Calculated properties

At the r2SCAN level, a freestanding [100]-oriented nanowire, 0.79 nm in diameter, of Ta in Im3̄m (9 atoms in one repeat length) (remark: magnetic here, unlike the bulk, perhaps spuriously) shows a mean relative bond-length change Δd/d_0 on relaxing the ideal bulk-truncated structure of -3.3 % and a maximum internuclear distance across the wire of 6.1 Å. At the B2GP-PLYP-D3(BJ)//ωB97X-D3(BJ) level, the reaction TaHCl₃(g) + e⁻ → TaHCl₂⁺(g) + Cl(g) + 2e⁻ (remark: not checked against measurements) shows a 0 K thermochemical limit for the reaction of 12.39 eV. According to PBEsol on r²SCAN geometries, an excess Rh atom in a SiC:H dielectric with 42% H (in charge state +1, E_F = (E_VBM + E_CBM)/2, averaged over the most favourable site per cell) (remark: not checked against measurements; the glass is a bond-switching model) has a solution energy relative to bulk Rh of 1.27 eV and a solution energy referenced to the isolated Rh atom of -5.41 eV. At the r2SCAN level, an O atom (bonded to 2 In and 1 Ga; to 1 In, 1 Ga and 2 Zn without the defect; 3.30 Å from the defect) at an O vacancy (charge 0; the missing O was bonded to 1 In, 1 Ga and 2 Zn; nearest metals Ga at 1.5 Å, In at 2.0 Å, Zn at 2.1 Å, Zn at 2.8 Å and Zn at 2.9 Å) in amorphous multicomponent oxide with In, Ga and Zn cations in a mole ratio of 5:1:6 (remark: not checked against measurements; a learned potential made the glass; with the core hole its sign may differ) shows an O 1s BE shift (initial state only) vs. mean O BE of the defect-free film of -0.31 eV and a ΔE_B(O 1s, initial state) with respect to the same site in the defect-free cell of -0.31 eV. According to PW6B95-D3(BJ)//ωB97X-D3(BJ), the complex of WO₂Cl₂ with atomic hydrogen that precedes the gas-phase abstraction yielding WO₂Cl and HCl (2S+1 = 2) (remark: not checked against measurements; strong spin-orbit coupling is left out) has a relative enthalpy at 298 K (vs. separated reactants) of -1.3 kJ/mol. At the CCSD(T)//ωB97X-D3(BJ) level, the gas-phase dissociation CHF2CHF2 → CHF2 + CHF2 (parent molecule: 1,1,2,2-tetrafluoroethane) (remark: not checked against measurements) shows a bond dissociation energy at 0 K of 4.03 eV. According to ωB97M-V//r²SCAN+rVV10, an inhibitor layer of butylphosphonic acid (bound by BuPO3H2 + OH* → PC4H10O3* + H2O) on amorphous Ta₂O₅ with 4.7×10¹⁴ OH/cm² (supercell area of 1.27 nm²) (remark: r2SCAN+rVV10 missed its lab check on layers' densities and losses; one patch of a glass that a learned potential made; sensitive to the site; the slab has a lower form) has a saturation coverage θ_sat (filled until no sites remain or further molecules gain over 1.2 eV less than the first) of 4.7 molecules per nm². According to r²SCAN-D4//ωB97X-D3(BJ), the gas-phase reaction Mo(MeCp)(CO)(NO) + cyclo[NHSiH2NHSiH2] → MoH(cyclo[NSiH2NHSiH2])(MeCp)(CO)(NO) (second reactant: a molecular model of a silazane ring of two Si; surface modeled: silicon nitride) (remark: not checked against measurements; a structure keeps a stray imaginary mode) has a H(products) − H(reactants) at 298 K of -92.9 kJ/mol. According to harmonic transition-state theory on optB88-vdW//rev-vdW-DF2, CH₃N(C)CH₂CNCH₂* → CH₃N(C)CH₂CNCH* + H* on Ni(111) (remark: the same calculation in rev-vdW-DF2 missed its lab check on barriers) has a log10 k_fwd (s⁻¹) at 200 °C of 8.3, a log10 k_fwd (s⁻¹) at 300 °C of 9.2, a log10 k_fwd (s⁻¹) at 400 °C of 9.9 and a base-10 logarithm of the per-site reverse rate constant in s⁻¹ at 300 °C and unit coverages of 7.7. At the LAK on r²SCAN geometries level, a Ga atom (bonded to 4 O; 3.66 Å from the defect) at an O vacancy holding one H (charge -1; as H on metal; the missing O was bonded to 2 Ga and 2 Zn; nearest metals Ga at 1.8 Å, Ga at 2.2 Å, Zn at 2.4 Å, Zn at 2.6 Å and Zn at 2.9 Å) in amorphous multicomponent oxide with In, Ga and Zn cations in a mole ratio of 1:3:6 (remark: such values missed their lab check; a learned potential made the glass; metals trap two of the electrons, and in HSE06 such forms are almost never as stable as charge +1) shows a C_Q (e²qQ/h) of ⁷¹Ga of 13.5 MHz. At the r²SCAN+rVV10 on rescaled rev-vdW-DF2 geometries level, a single Cu-for-Al substitution 4.9 Å under the mixed Al–Sc termination of Al₃Sc(111) (remark: the same calculation in rev-vdW-DF2 missed its lab check on pure metals) shows a substitutional energy of Cu at the Al site (μ_Cu and μ_Al from the pure solids) of 0.38 eV. According to transition-state theory on HSE06-D3(BJ)//r²SCAN+rVV10, the reaction Cl* + Si2H6 → H* + SiH2(SiH3)Cl on Cl-passivated Si(100)-2×1 with each dimer atom bonded to one Cl (1.18 nm² supercell, gas pressure 10 Pa) (remark: r2SCAN+rVV10 missed its lab check on sticking probabilities; a lower, reacted state exists) has an activation energy for reaction out of the adsorbed state from the Arrhenius equation at 250 °C of 1.51 eV, a log10 of the forward rate constant from the adsorbed state (s⁻¹) at 250 °C of -3.4, a log10 of the rate constant of the reverse reaction in s⁻¹ at 250 °C of 0.1 and a log10 of the reaction probability per surface collision at 250 °C of -16.3.